{"formula": "Si6GeCSn4", "sg": "C2", "case": "(001) plane strained biaxially by +1.2%", "xc": "HSE06", "energy relative to the unstrained cell [meV/atom]": 2.697, "mean in-plane stress, positive in tension [GPa]": 1.604}
{"formula": "NiAs-type AlP", "sg": "P63/mmc", "xc": "r²SCAN", "lowest optical phonon at the zone centre (negative if imaginary) [cm⁻¹]": 181.2}
{"formula": "ordered Rb0.5Li0.5Cl", "sg": "P4/nmm", "case": "+2.4% [001] uniaxial strain", "xc": "HSE06", "computed band gap [eV]": 5.97}
{"formula": "BaPt2B2C", "sg": "I4/mmm", "xc": "PBEsol", "resistivity times mean free path, ρλ (in the basal plane) [10⁻¹⁶ Ω m²]": 27.89, "resistivity times mean free path, ρλ (along c) [10⁻¹⁶ Ω m²]": 24.55, "Poisson's ratio (Hill average)": 0.322, "longitudinal speed of sound in a polycrystal [km/s]": 4.865, "transverse speed of sound in a polycrystal [km/s]": 2.494, "elastic Debye temperature [K]": 346.0}
{"formula": "Fr2CuF5", "sg": "P4/mmm", "xc": "r²SCAN", "remark": "without LO-TO splitting", "highest zone-center phonon frequency [cm-1]": 496}
{"formula": "Mg3HgSe4", "sg": "P-43m", "xc": "HSE06", "computed band gap [eV]": 2.30}
{"formula": "MgSe", "sg": "R3m", "case": "-1.6% [1-100] uniaxial strain", "xc": "r²SCAN", "volume [Å³/atom]": 26.0}
{"formula": "Li2O", "sg": "Pnma", "case": "+1.6% uniaxial strain along [100], other dimensions held", "xc": "LDA", "energy relative to the unstrained cell [meV/atom]": 1.105, "uniaxial stress, positive in tension [GPa]": 3.155}
{"formula": "ordered In0.4Al0.6As0.6Sb0.4", "sg": "Imm2", "xc": "PET-OMat-S (machine-learned potential)", "elastic Debye temperature [K]": 265.0}
{"formula": "In2MnZnF6", "sg": "Fm-3m", "case": "biaxially strained by +2% in the (110) plane, cell otherwise fixed", "xc": "r²SCAN", "remark": "without LO-TO splitting", "highest zone-center phonon frequency [cm-1]": 442}
{"formula": "ordered Sc0.5In0.5N", "sg": "C2/m", "xc": "LDA (VWN)", "computed smallest direct gap [eV]": 1.359}
{"formula": "Cd2AgInS4", "sg": "Cm", "xc": "r²SCAN", "remark": "without LO-TO splitting", "highest zone-center phonon frequency [cm-1]": 324}
{"formula": "Ba2Ga3Si", "sg": "P6/mmm", "xc": "rSCAN", "computed band gap [eV]": 0.00}
{"formula": "Mo6IrCu", "sg": "Pm-3", "xc": "PBEsol", "formation energy [eV/atom]": 0.01}
{"formula": "VIr7", "sg": "Fm-3m", "xc": "HSEsol", "bulk modulus [GPa]": 406}
{"formula": "Lu3FeSb", "sg": "Pm-3m", "xc": "r²SCAN", "bulk modulus [GPa]": 63}
{"formula": "LaCu2Sn3", "sg": "P6/mmm", "xc": "PBEsol", "elastic constant C44 [GPa]": 2.54, "Poisson's ratio (Hill average)": 0.441}
{"formula": "Ba2HFBr2", "sg": "P-4m2", "xc": "optB88-vdW", "hole mass (harmonic mean over directions) [m_e]": 1.843, "shear modulus (Hill average) [GPa]": 19.15, "Young's modulus (Hill average) [GPa]": 49.61, "elastic constant C11 [GPa]": 68.03, "elastic constant C12 [GPa]": 25.71}
{"formula": "ordered Sc0.5In0.25Al0.25N", "sg": "R-3m", "case": "(0001) plane strained biaxially by +0.75%", "xc": "r²SCAN", "lattice constant a [Å]": 3.179, "lattice constant c [Å]": 30.46, "density [g/cm³]": 5.378, "mean distance to the nearest neighbour [Å]": 2.209, "shortest distance from N to its first shell of neighbours [Å]": 2.150, "longest distance from N to its first shell of neighbours [Å]": 2.298}
{"formula": "L21 HfPd2Sn", "case": "(001) plane strained biaxially by -1.6%", "xc": "SevenNet-l3i5 (machine-learned potential)", "energy relative to the unstrained cell [meV/atom]": -0.630, "mean in-plane stress, positive in tension [GPa]": 0.312}
{"formula": "ordered GaAs0.5Sb0.5", "sg": "Cm", "case": "+1.5% [100] uniaxial strain", "xc": "LDA", "energy relative to the unstrained cell [meV/atom]": 1.919, "uniaxial stress, positive in tension [GPa]": 1.638}
{"formula": "LiRhSe2", "sg": "P-3m1", "xc": "PBEsol", "remark": "doubtful", "mean electron effective mass [m_e]": 0.25}
{"formula": "KNCO", "sg": "R3m", "xc": "r²SCAN", "formation energy [eV/atom]": -1.11}
{"formula": "SrPb2SnO", "sg": "P4/mmm", "xc": "SCAN+rVV10", "remark": "doubtful", "density of states within about 0.2 eV of the Fermi level [states/eV per atom]": 0.183}
{"formula": "FeNi5", "sg": "Cmmm", "case": "on the lattice of PdNi5", "xc": "r2SCAN+rVV10", "net magnetic moment [μB/atom]": 1.12}
{"formula": "cubic BaFeO3", "xc": "r2SCAN+rVV10", "density of states within about 0.2 eV of the Fermi level [states/eV per atom]": 0.126, "spin polarisation near the Fermi level [%]": 69.08, "largest spin moment on one atom [μB]": 3.381}
{"formula": "ordered Ge0.5Si2.5C", "sg": "Amm2", "xc": "PET-OMAD-S (machine-learned potential)", "remark": "without LO-TO splitting", "highest zone-center phonon frequency [cm-1]": 641}
{"formula": "NiCN2", "sg": "R-3m", "case": "biaxially strained by -4.5% in the (0001) plane, cell otherwise fixed", "xc": "PBEsol", "highest zone-centre vibration of the computed cell [cm⁻¹]": 2008}
{"formula": "Zr4Ta3TiGe4", "sg": "I-42m", "xc": "PBEsol", "volume [Å³/atom]": 18.1}
{"formula": "SrTiPt2Ga", "sg": "I-4m2", "xc": "vdW-DF3-opt1", "volume [Å³/atom]": 19.8}
{"formula": "HfMoGaC", "sg": "P-3m1", "xc": "optB88-vdW", "density of states within about 0.2 eV of the Fermi level [states/eV per atom]": 0.325}
{"formula": "LiAg2Al3Te6", "sg": "P31m", "xc": "PET-OMAD-S (machine-learned potential)", "shear modulus (Hill average) [GPa]": 13.33, "Young's modulus (Hill average) [GPa]": 36.58, "highest zone-centre vibration of the computed cell [cm⁻¹]": 336.3, "energy of mixing from AgAlTe2 and LiAlTe2 in the P3m1 structure [meV/atom]": -1.246, "Poisson's ratio (Hill average)": 0.372, "longitudinal speed of sound in a polycrystal [km/s]": 3.405}